Computed values

* C54-TiSi2(111) surface step SiH2I2(a) → SiHI2(a) + H(a) (Si-terminated, 3.7 N(CH3)2/nm² preadsorbed), 1.36 nm² cell: rev-vdW-DF2 d(Si–H) at the transition state for the bond being cleaved 2.36 Å, modulus of the imaginary harmonic frequency of the transition structure on a rigid slab 696 cm-1, net atomic Bader charges summed over the adsorbate in the transition state -0.91 e, ΔZPE‡ (forward) -0.13 eV
* reaction SiH3N(CH3)2* → N(CH3)2* + SiH3* on Si-terminated NbSi2(10-12) precovered with 3.9 N(CH3)2 per nm², 1.53 nm² cell: harmonic transition-state theory on rev-vdW-DF2 (remark: this method missed its lab check on clean surfaces' barriers; the layer rearranges into a higher form than its reference, and a lower one may exist; the barrier may be far too high, as the top wasn't joined to the reactant; a lower path, on which other bonds change too, may exist; no saddle, as the path falls straight to the products; may be too fast, as any rise to the separated fragments isn't counted) log₁₀ of the reaction probability per gas-surface collision at 300 °C, without blocking by the layer -13.5
* otherwise hydrogen-terminated InN(0001) 2×2 surface with nitrogen adatoms, reaction CH3* + H* → CH4(g) (recombinative desorption) at an adatom and the nearest rest atom (N-CH3 and In-H), 1.30 nm² cell: RPBE//r²SCAN+rVV10 (remark: not checked against measurements) energy change of reaction up to the adsorbed products 1.05 eV
* the aqueous cleavage of the Si-Ge bond of Si(OH)2-Ge on an edge of a ten-atom cage cut from silicon and capped with H, as on a (100) face, with Si elsewhere (a cluster model of SiGe) by OH⁻, 3 further explicit waters, etchant at 1 mol/L, associative path: ωB97M-V/SMD//B3LYP-D4 (remark: this method missed its lab check) product complex (PC) electronic energy relative to infinitely separated reactants -160.5 kJ mol⁻¹
* C (Fd-3m), interstitial C next to interstitial H, net spin 0 μB at charge +1 and 1 μB at charge 0: DD-r²SCAN + one-dimensional multiphonon theory with HSE06 coupling (remark: other routes probably dominate; such values missed their lab check badly, and real capture can be far faster) direct multiphonon hole capture cross-section at room temperature, charge state 0 5.6e-23 cm²
* In-Ga-O in the amorphous phase (In:Ga at. ratio 2:1), O atom (bonded to 3 In and 1 Ga; 3.99 Å from the defect) at interstitial H (charge -1; as a hydroxyl; nearest metals In at 2.8 Å, In at 2.9 Å, Ga at 2.9 Å, In at 3.0 Å and In at 3.1 Å): LAK on r²SCAN geometries (remark: such values missed their lab check; a learned potential made the glass; metals trap two of the electrons, and in HSE06 such forms are almost never as stable as charge +1; includes a lasting rearrangement of the glass) electric quadrupole coupling constant C_Q of the O-17 nucleus 2.98 MHz
* Si dangling bond (backed by one Ge, one O and one Si) with As in place of the Si near the interface of HfO2/SiO2 on Si0.5Ge0.5(001) strained to Si, 0.6 Å into the Si0.5Ge0.5 from interface 1, the upper (001) face of Si0.5Ge0.5 against SiO2: DFT-HSE06 (remark: one site in one model; shallow levels aren't counted) stable charge from the valence band maximum to the conduction band minimum of Si0.5Ge0.5 0.00 e
* aqueous Sn-O scission with HF2⁻ as the etching species (Sn(OH)3-OSn(OH)3 cluster for SnO2), 3 further explicit waters, etchant at 1 mol/L, a path on which the metal first binds the new group: PBE0-D3(BJ)/SMD//B3LYP-D4 (remark: this method missed its lab check; the metal has fewer neighbors than in many solids, so may react far more easily than its film; the metal may hold too few waters; ωB97M-V's barriers on metals are below measured ones; forms with a further bridge, which can be much lower, were left out) maximum Gibbs energy rise from the reactants or any minimum to a later transition state at 25 °C 50.9 kJ mol⁻¹, base-10 logarithm of the per-bond Eyring rate in s⁻¹ at 25 °C and an etchant concentration of 1 mol L⁻¹ 3.9
* cubic Sc2O3 (Ia-3), substitutional cerium on the scandium site, on the 8a site with 6 O neighbours at a mean 2.12 Å: DD-RSH-CAM dNN(Ce–O) at q = +1 2.20 Å, off-center displacement of Ce (charge state +1) 0.00 Å, dNN(Ce–O) at q = 0 2.32 Å, off-center displacement of Ce (charge state 0) 0.00 Å
* scission of surface-bound CCN into surface-bound CN and a carbon adatom on the Al/Co termination of CoAl(110): harmonic transition-state theory on optB88-vdW//rev-vdW-DF2 (remark: the same calculation in rev-vdW-DF2 missed its lab check on barriers) log10 of the reverse rate constant in s⁻¹ at 300 °C, per site at unit coverages -2.4
* Ga-Zn-O in the amorphous phase (Ga:Zn at. ratio 2:1), nearest metal to an H on metal at an O vacancy holding two H (charge +2): LAK on r²SCAN geometries (remark: such values missed their lab check; a learned potential made the glass; most sites include a lasting rearrangement of the glass) mean absolute ⁷¹Ga quadrupolar coupling constant C_Q over 7 sites where that atom is Ga 17.9 MHz, ⁷¹Ga QCC magnitude (C_Q), min. of 7 sites where the metal is Ga 9.8 MHz, greatest absolute value of e²qQ/h (C_Q) for ⁷¹Ga among 7 such sites occupied by gallium 25.1 MHz, 1σ spread of the ⁷¹Ga NQCC (C_Q, absolute value) across 7 Ga-occupied sites 6.5 MHz, average magnitude of ⁷¹Ga C_Q in GaO_3H_1 environments (4 sites) 19.4 MHz, average magnitude of ⁷¹Ga C_Q in GaO_4H_1 environments (3 sites) 16.0 MHz
* hydroxylated rutile SnO2(110), with 4.7 terminal OH and 4.7 bridging OH per nm², surface O atom (bonded to 2 Sn, and to Ga of the adsorbate; 0.7 Å below the adsorbate-free surface's top heavy atom) beside the adsorbed product of the step O-GaEt2* + H2O → O-GaEt(OH)* + C2H6 (earlier: GaEt3 binds at O-H and loses Et as C2H6), coverage 0.78 per nm²: HSE06 ΔSCF on r²SCAN+rVV10 geometries (remark: its lab check passed, but had no case like this; the product may have lower forms) BE(O 1s) relative to E_vac of the surface prior to adsorption (single-line experimental calibration) 536.14 eV, O 1s binding energy shift relative to the substrate peak 0.11 eV
* decomposition of chemisorbed or physisorbed AlClF2 to surface-bound AlClF and F on Al/Ru-terminated RuAl(110): rev-vdW-DF2 (remark: this method puts whole depositions too far uphill) reaction energy for separately adsorbed reactants and products 0.56 eV
* amorphous In-Zn oxide (In:Zn = 1:3), O atom (bonded to 2 In and 2 Zn; 3.64 Å from the defect) at interstitial H (charge -1; as a hydroxyl; nearest metals In at 2.4 Å, In at 2.5 Å, Zn at 2.6 Å, Zn at 2.8 Å and In at 3.0 Å): LAK on r²SCAN geometries (remark: such values missed their lab check; a learned potential made the glass; it may ionize in a larger cell; metals trap two of the electrons, and in HSE06 such forms are almost never as stable as charge +1) electric quadrupole coupling constant C_Q of the O-17 nucleus 3.29 MHz
* SiH3 adsorbed on Si-terminated tetragonal WSi2(112) precovered with 14.5 O per nm², 1.24 nm² cell: r²SCAN+rVV10//rev-vdW-DF2 (remark: the same calculation in rev-vdW-DF2 missed its lab check on clean surfaces; the surface itself rearranges; the layer has a lower arrangement that the search missed; may include a further rebuilding of the surface) E_f (vs. SiH4(g), H2(g)) -0.02 eV
* m-HfO2, copper interstitial defect neighboring substitutional lanthanum on the hafnium site, net spin 1 μB at charge +1 and 0 μB at charge 0: HISS (remark: one vibration describes it poorly; the host also self-traps holes; such barriers missed their lab check, and real ones can be far lower) Marcus barrier for hole capture in charge state 0 0.31 eV